formula & symmetry & system & theory & result & expt. \\
\hline
BiRuO3 & R3c & under uniaxial strain of +2.4% in the [0001] direction & GGA-PBEsol & V/N 11.9 A^3/atom & - \\
VMoS4 & P-6m2 & - & PBE+D3(BJ) & net magnetization 0.13 μB/atom & - \\
Al3P2As & P3m1 & (0001) biaxial strain, ε = -1.6% & GFN1-xTB (tight binding) & energy relative to the unstrained structure 5.308 meV atom⁻¹; direction-averaged in-plane stress σip (positive for tension) -2.547 GPa & - \\
In (indium) & Im-3m & - & PET-OMAD-S (machine-learned potential) & second-order elastic constant C11 37.71 GPa; second-order elastic constant C12 40.67 GPa; second-order elastic constant C44 13.10 GPa & - \\
rhombohedral KNbO3 & R3m & -0.8% biaxial strain in the (0001) plane & HSE06@PBE & theoretical Eg (direct) 5.062 eV & - \\
Ag (silver) & Fm-3m & - & GGA-PBEsol & bulk modulus K 119 GPa & bulk modulus = 103.6 GPa (single crystal, from (C11+2C12)/3, ultrasonic) \\
MnZnTiO4 & Imma & - & GGA-PBE & V/N 11.4 A^3/atom & - \\
Mg2Cd2SeTe3 & Amm2 & under uniaxial strain of -1% in the [001] direction & PET-MAD-S 1.6 (machine-learned potential) & V/N 32.6 A^3/atom & - \\
Si2GeO6 & C2 & (001) biaxial strain, ε = -3% & rigid-ion Morse (force field) & energy relative to the unstrained structure 6.105 meV atom⁻¹; direction-averaged in-plane stress σip (positive for tension) -2.496 GPa & - \\
CdMg5Se6 & P3m1 & - & GGA-PBEsol & static k value 7.8 & - \\
Na2YTe2F & Cmmm & - & GGA-PBE & theoretical bandgap energy 0.94 eV & - \\
Al3As2Sb & Imm2 & - & GGA-PBE & lowest zone-centre optic mode frequency (negative when imaginary) 74.75 1/cm & - \\